* GaN(0001), with NH2 on three in four of the top Ga atoms and NH3 on the rest, O atom (in C2H3O2, which has no bond to the surface; bonded to C; accepting 2 H bonds from N; one of 2 alike) of reacted acetic acid (split into C2H3O2 (with no bond to the surface) and H (on N)), coverage 0.95 per nm²: HSE06 ΔSCF on r2SCAN+rVV10 geometries (remark: not checked against measurements; the slab has an unscreened polarization field; other products may be lower) O 1s binding energy shift relative to O bonded to C in gas-phase AcOH -3.51 eV
* baddeleyite (zirconia), Si_Zr-Y_Zr associate, charge -1, atom: O with 1 Si at 1.64 Å, 1 Zr at 2.25 Å and 1 Y at 2.35 Å, 1.6 Å from the defect: r2SCAN ΔSCF (remark: such values missed their lab check) oxygen 1s core-electron binding energy minus its value at the same site in the defect-free lattice 0.51 eV, O 1s core-level shift with respect to the site-averaged pristine bulk value 0.28 eV, initial-state contribution to the O 1s core-level shift relative to the same site in the perfect crystal -0.01 eV, final-state contribution to the O 1s core-level shift relative to the same site in the perfect crystal 0.52 eV
* HfO2 (monoclinic, (001) orientation) on SiO2 (amorphous), O atom (bonded to 1 H at 0.98 Å and 2 Hf at 2.04 to 2.17 Å; bonded to the added H; 0.7 Å into the monoclinic HfO2 from the interface) at interstitial H (charge +1; 0.2 Å into the monoclinic HfO2 from the interface) in a stack: PBEsol ΔSCF on HSE06 geometries (remark: atoms' shifts narrowly missed their lab check; one small model of the interface) O 1s core-level shift relative to the mean binding energy inside the defect-free monoclinic HfO2 1.68 eV, initial-state contribution to the O 1s core-level shift relative to the average line inside defect-free monoclinic HfO2 0.88 eV, O 1s final-state shift relative to the mean line of the defect-free monoclinic HfO2 interior 0.80 eV
* amorphous In-Ga-Zn oxide (In:Ga:Zn = 1:4:1), O atom (neighbours Ga at 1.82 Å (which has 4 O), Ga at 1.88 Å (5 O), Zn at 2.06 Å (5 O)), defect-free, quenched sample 8: r2SCAN ΔSCF (remark: not checked against measurements; a learned potential made the glass) O 1s core-level binding energy shift relative to the O average in the defect-free film -0.24 eV